{"compound": "reduced-density amorphous InGaZnO4 (ρ = 5.53 g cm⁻³)", "system": "O atom (bonded to 1 In, 1 Ga and 1 Zn; 1.69 Å from the defect) at interstitial H (charge +1; as a hydroxyl; nearest metals Zn at 2.4 Å, Ga at 2.5 Å, Ga at 2.5 Å, In at 2.6 Å and In at 3.0 Å)", "method": "r2SCAN", "remark": "not checked against measurements; a learned potential made the glass; without the cell's charged background, about 0.2 eV higher per unit of positive charge; with the core hole its sign may differ", "initial-state chemical shift of the O 1s binding energy from its mean in the defect-free film [eV]": 0.13, "initial-state chemical shift of the O 1s XPS binding energy from the same atom's defect-free value [eV]": 0.28}
{"compound": "amorphous In-Ga-Zn oxide (In:Ga:Zn = 4:2:3)", "system": "O atom (bonded to 2 In and 2 Zn; 2.88 Å from the defect) at an O vacancy (charge 0; the missing O was bonded to 3 In and 1 Zn; nearest metals In at 1.9 Å, In at 2.2 Å, Zn at 2.3 Å, In at 2.3 Å and Zn at 3.2 Å)", "method": "r2SCAN", "remark": "not checked against measurements; a learned potential made the glass; it may ionize in a larger cell; with the core hole its sign may differ", "initial-state chemical shift of the O 1s binding energy from its mean in the defect-free film [eV]": 0.42, "initial-state chemical shift of the O 1s XPS binding energy from the same atom's defect-free value [eV]": 0.07}